orthorhombic BF4Na; PBE+D3; formation enthalpy: -2.97 eV atom⁻¹; vs experimental value: formation enthalpy -1844.7 kJ/mol (298 K)